First-principles data

- tetragonal SrCr$_{2}$O$_{7}$ (strontium dichromate) in #137: r²SCAN volumetric mass density 3.38 g/cm³, formation energy ΔE$_{cp}$ relative to the most competing phases -4 meV per atom, E$_{coh}$ per atom 5.07 eV atom⁻¹
- dehydrated natrolite (Al$_{2}$Na$_{2}$Si$_{3}$O$_{10}$) in #5: r²SCAN volumetric mass density 2.69 g/cm³, formation energy ΔE$_{cp}$ relative to the most competing phases 45 meV per atom, E$_{coh}$ per atom 5.99 eV atom⁻¹
- monoclinic VCa$_{5}$O$_{6}$ in #12: HSE computed VBM–CBM gap 3.13 eV
- orthorhombic Pd$_{6}$CeCa$_{5}$ in #65: r²SCAN max. atomic moment 0.82 Bohr magnetons, saturation magnetisation μ_0M_s 0.04 T, magnitude of the spin polarisation P at the Fermi energy 40 %, energy gain of the FM state over the most stable alternative spin configuration 5 meV per magnetic atom
- mitrofanovite Pt$_{3}$Te$_{4}$: r2SCAN+rVV10 bulk modulus B 66 GPa
- FeCo4Ni8 in C2/m, (11-4) surface: r²SCAN E$_{surf}$ 2.23 J m-2
- trigonal PdO$_{2}$ (palladium(IV) oxide) in #164: r²SCAN bulk modulus B 62 GPa
- cubic CdSr$_{3}$S$_{4}$(100) in #215: r²SCAN E$_{surf}$ 0.55 J m-2